Calculated properties

formula, space group, system, functional, heat-carrier mean free path (median) [nm], median group velocity of heat-carrying phonons [km/s], median phonon scattering time for heat-carrying modes [ps]
SrHo2S4, "Pnma, No. 62", for T = 300 K, r2SCAN, 37, 2.2, 11
Y2Cu2O5, "C2/m, No. 12", for T = 300 K, r2SCAN, 14, 3.5, 3.3
MgSn2Se4, "C2/m, No. 12", for T = 300 K, r2SCAN+rVV10, 13, 1.7, 6.8
SrGa2P2, "R-3m, No. 166", for T = 300 K, r2SCAN, 52, 2.8, 16
CaZn3O4, "Cm, No. 8", for T = 300 K, r2SCAN, 25, 2.5, 9.4
Mn3WO6, "R3, No. 146", for T = 300 K, r2SCAN+U, 36, 2.8, 9.4
K2PdP2, "Cmcm, No. 63", for T = 300 K, r2SCAN+rVV10, 11, 2.1, 5.3
Ca3NbN3, Cmcm, at 300 K, r2SCAN, 30, 3.6, 7.3
NbCoGe, "F-43m, No. 216", for T = 600 K, r2SCAN, 24, 3.3, 7.0
NiRhF6, "R-3, No. 148", for T = 600 K, r2SCAN+U, 14, 3.1, 4.3
Sc2Zr3Fe2, "C2/m, No. 12", for T = 600 K, r2SCAN, 6.9, 2.1, 3.3
InGa3N4, Cm, at 600 K, r2SCAN, 110, 3.4, 30
cubic gadolinium pyrogermanate, -, for T = 600 K, r2SCAN, 18, 3.3, 4.4
Cu2CdIn2Se5, "Cm, No. 8", for T = 300 K, r2SCAN+rVV10, 150, 2.0, 70
Ca6TiO8, Fm-3m, at 300 K, r2SCAN, 56, 4.5, 10
La3CuGeS7, "P63, No. 173", for T = 300 K, r2SCAN, 55, 2.4, 18